{"formula": "GaS in bilayer form", "xc": "r2SCAN+rVV10", "layer-breathing force constant per unit area (Kz) [GPa/nm]": 47.2, "tangential interface stiffness (Kt) [GPa/nm]": 12.9, "interlayer gap between outermost atomic planes [Å]": 3.215}
{"formula": "ZrI2 in bilayer form", "xc": "r2SCAN+rVV10", "remark": "this method failed a lab check: normal stiffness", "layer-breathing force constant per unit area (Kz) [GPa/nm]": 41.0}
{"formula": "bilayer CrCl3", "xc": "r2SCAN+rVV10", "remark": "this method failed a lab check: normal stiffness", "layer-breathing force constant per unit area (Kz) [GPa/nm]": 48.0}
{"formula": "SnPS3 in bilayer form", "xc": "r2SCAN+rVV10", "layer-breathing force constant per unit area (Kz) [GPa/nm]": 37.3, "tangential interface stiffness (Kt) [GPa/nm]": 9.9, "interlayer gap between outermost atomic planes [Å]": 3.101}
{"formula": "Co(OH)2 in bilayer form", "xc": "r2SCAN+rVV10", "remark": "this method failed a lab check: normal stiffness", "layer-breathing force constant per unit area (Kz) [GPa/nm]": 175.8}
{"formula": "Au2S in bilayer form", "xc": "r2SCAN+rVV10", "layer-breathing force constant per unit area (Kz) [GPa/nm]": 69.3, "tangential interface stiffness (Kt) [GPa/nm]": 6.6, "interlayer gap between outermost atomic planes [Å]": 1.619}
{"formula": "SnP2S6 in bilayer form", "xc": "r2SCAN+rVV10", "layer-breathing force constant per unit area (Kz) [GPa/nm]": 49.6, "tangential interface stiffness (Kt) [GPa/nm]": 12.5, "interlayer gap between outermost atomic planes [Å]": 3.206}
{"formula": "Sr3Fe2O5Br2 in bilayer form", "xc": "r2SCAN+rVV10", "remark": "this method failed a lab check: normal stiffness", "layer-breathing force constant per unit area (Kz) [GPa/nm]": 35.9}